First-principles data

Q: What does r²SCAN give for holmium gallium garnet (Ho3Ga5O12)?
A: The nearest neighbours (Ga–O) is 1.84 Å and the nearest neighbours (Ho–O) is 2.33 Å.

Task: estimate the r²SCAN result for Co4Ni15Pt [P4/mmm].
Answer: nearest neighbours (Co–Ni) 2.44 Å, nearest neighbours (Ni–Ni) 2.44 Å and nearest neighbours (Ni–Pt) 2.52 Å

Task: estimate the r2SCAN+rVV10 result for C10H10MnN8O6 [P-1].
Answer: nearest neighbours (O–H) 0.98 Å, nearest neighbours (N–H) 1.04 Å, nearest neighbours (C–H) 1.08 Å, nearest neighbours (C–O) 1.26 Å, nearest neighbours (C–N) 1.33 Å and nearest neighbours (Mn–O) 2.16 Å

Q: What does r2SCAN+rVV10 give for Cs2NaInI6 [Fm-3m]?
A: The nearest neighbours (In–I) is 2.90 Å, the nearest neighbours (Na–I) is 3.07 Å and the nearest neighbours (Cs–I) is 4.23 Å.

Q: What does r²SCAN give for Cs2RbF3 [Immm]?
A: The nearest neighbours (Rb–F) is 2.84 Å and the nearest neighbours (Cs–F) is 2.95 Å.

Q: What does r2SCAN+U give for RbNpO3 [Pm-3m]?
A: The nearest neighbours (Np–O) is 2.16 Å and the nearest neighbours (Rb–O) is 3.05 Å.

Task: estimate the r2SCAN+U result for Cr6(P3O10)(P2O7)2 [P21/m].
Answer: nearest neighbours (P–O) 1.49 Å and nearest neighbours (Cr–O) 1.97 Å

Q: What does r2SCAN+rVV10 give for La3AgO [Cmcm]?
A: The nearest neighbours (La–O) is 2.57 Å and the nearest neighbours (La–Ag) is 3.19 Å.

Task: estimate the r²SCAN result for BaSr2Pt2 [P4/mbm].
Answer: nearest neighbours (Pt–Pt) 2.77 Å, nearest neighbours (Ba–Pt) 3.24 Å and nearest neighbours (Sr–Pt) 3.24 Å

Q: What does r2SCAN+U+rVV10 give for K2NaCu2Cl6 [C2/m]?
A: The nearest neighbours (Cu–Cl) is 2.18 Å, the nearest neighbours (Na–Cl) is 2.73 Å and the nearest neighbours (K–Cl) is 3.10 Å.

Task: estimate the r²SCAN result for BaPt2Zn3 [Cmcm].
Answer: nearest neighbours (Pt–Zn) 2.56 Å, nearest neighbours (Zn–Zn) 2.59 Å and nearest neighbours (Ba–Zn) 3.30 Å

Task: estimate the r²SCAN result for La4Ag2N [P21/m].
Answer: nearest neighbours (La–N) 2.29 Å and nearest neighbours (La–Ag) 3.13 Å

Task: estimate the r²SCAN result for RhIr5B4 [C2/m].
Answer: nearest neighbours (Ir–B) 2.05 Å and nearest neighbours (Rh–B) 2.23 Å

Q: What does r²SCAN give for V5Mo2Al [I4/mmm]?
A: The nearest neighbours (V–Al) is 2.63 Å, the nearest neighbours (V–Mo) is 2.63 Å and the nearest neighbours (V–V) is 2.63 Å.

Task: estimate the r²SCAN result for Sm3BeCrS7 [P63].
Answer: nearest neighbours (Be–S) 2.10 Å, nearest neighbours (Cr–S) 2.40 Å and nearest neighbours (Sm–S) 2.72 Å

Task: estimate the r2SCAN+rVV10 result for LaMg5Sb4 [P-3m1].
Answer: nearest neighbours (Mg–Sb) 2.82 Å and nearest neighbours (La–Sb) 3.30 Å

Task: estimate the r²SCAN result for Pm6ZnSi2S14 [P3].
Answer: nearest neighbours (Si–S) 2.09 Å, nearest neighbours (Zn–S) 2.53 Å and nearest neighbours (Pm–S) 2.80 Å

Q: What does r²SCAN give for VCrNi14 [P4/mmm]?
A: The nearest neighbours (Ni–Ni) is 2.46 Å, the nearest neighbours (Cr–Ni) is 2.48 Å and the nearest neighbours (V–Ni) is 2.48 Å.

Q: What does r2SCAN+U give for Ca2MnPtO6 [C2/m]?
A: The nearest neighbours (Mn–O) is 1.91 Å, the nearest neighbours (Pt–O) is 2.01 Å and the nearest neighbours (Ca–O) is 2.27 Å.

Task: estimate the r²SCAN result for Pt2In14Ga3O8F15 [R-3].
Answer: nearest neighbours (Ga–O) 1.86 Å, nearest neighbours (Ga–F) 1.89 Å, nearest neighbours (In–F) 2.17 Å, nearest neighbours (In–O) 2.26 Å and nearest neighbours (Pt–In) 2.58 Å

Task: estimate the r2SCAN+rVV10 result for Y6GaBi2 [P-62m].
Answer: nearest neighbours (Y–Ga) 2.95 Å and nearest neighbours (Y–Bi) 3.20 Å

Q: What does r²SCAN give for NdNi2Sb2 [P4/nmm]?
A: The nearest neighbours (Ni–Sb) is 2.50 Å and the nearest neighbours (Nd–Ni) is 3.26 Å.

Q: What does r²SCAN give for ScHf4Zr3 [Pmm2]?
A: The nearest neighbours (Sc–Zr) is 2.87 Å, the nearest neighbours (Zr–Zr) is 2.89 Å, the nearest neighbours (Hf–Zr) is 2.95 Å and the nearest neighbours (Sc–Hf) is 3.03 Å.

Task: estimate the r2SCAN+rVV10 result for C14H12CdN6O6 [P21/c].
Answer: nearest neighbours (Cd–O) 2.28 Å